{"compound": "ordered BaZnGe0.5Sn0.5", "space_group": "P-6m2", "method": "r2SCAN", "remark": "doubtful", "intrinsic resistivity at 300 K [μΩ cm]": 65.8}
{"compound": "AlZnAuTi", "space_group": "Pmmm", "method": "PBEsol", "speed of sound (shear waves, polycrystal) [km s⁻¹]": 2.644, "elastic Debye temperature θ_D [K]": 353.6}